DFT results

Compound & Symmetry & Case & experimental value & Method & Remark & E_form [eV atom⁻¹] \\
\hline
UPdGa & No. 189 & - & - & HSE06 & doubtful: it includes the strain energy of another functional's geometry & -0.81 \\
W2Rh2CoAl5 & No. 1 & P1 atomic arrangement & - & r2SCAN & - & -0.47 \\
InBi2Te4 & No. 55 & - & - & AM05 & doubtful: it includes the strain energy of another functional's geometry & -0.14 \\
Li2MgI4 & No. 74 & - & - & PET-MAD-S 1.6 (machine-learned potential) & - & -1.40 \\
Pb2ScBiO6 & No. 225 & - & - & LDA & - & -1.84 \\
Cd3Hg3SSe5 & No. 156 & - & - & HSE06 & - & -0.51 \\
Fe6BGe2 & No. 189 & - & - & MACE-MPA-0 (machine-learned potential) & - & -0.15 \\
MoO2 (molybdenum(IV) oxide) & No. 60 & - & MoO2 (P21/c): formation enthalpy = -143 kcal/mol (298 K) & PBEsol & - & -2.03 \\
Ca2Pd2TeSeO12 & C2 & - & - & r2SCAN & - & -1.41 \\
Cs2TiI6 & Fm-3m & - & - & PBEsol & - & -1.35 \\
U3O8 & P-62m & started as Amm2 & U3O8 (Amm2): formation enthalpy = -3579.7 kJ/mol (298 K) & MACE-MPA-0 (machine-learned potential) & - & -3.39 \\
AgInP2SeS5 & P1 & - & - & rev-vdW-DF2 & - & -0.38 \\
CoIr2Si4 & C2/m & - & - & SevenNet-l3i5 (machine-learned potential) & - & -0.51 \\
Sr3Fe2SnO9 & P-3m1 & - & - & r2SCAN & doubtful: it includes the strain energy of another functional's geometry & -2.32 \\
SrZrSe3 (strontium zirconium selenide) & No. 62 & - & - & LDA & doubtful: it includes the strain energy of another functional's geometry & -1.64 \\
Cd5HgSe4Te2 & No. 156 & - & - & SOGGA & - & -0.38 \\
In5BN5P & No. 8 & - & - & SevenNet-0 (machine-learned potential) & - & 0.16 \\
La2CoIn8 & No. 123 & - & - & LDA & doubtful: it includes the strain energy of another functional's geometry & -0.40 \\
ScGa2YN4 & Pmm2 & - & - & RPA@r2SCAN & - & -0.98 \\
ordered In0.8Al0.2P0.2Sb0.8 & No. 160 & - & - & LDA & doubtful: it includes the strain energy of another functional's geometry & -0.07 \\
ordered Sr0.5Ca0.5TiO3 & No. 123 & - & - & LDA & doubtful: it includes the strain energy of another functional's geometry & -3.67 \\
ordered Pb2ZnSe1.5Te1.5 & No. 12 & - & - & SevenNet-0 (machine-learned potential) & - & -0.40 \\
Sc6ZnSe2 & No. 189 & - & - & OFR2 & doubtful: it includes the strain energy of another functional's geometry & -0.78 \\
HfV4C4P & No. 139 & - & - & SCAN+rVV10 & doubtful: it includes the strain energy of another functional's geometry & -0.26 \\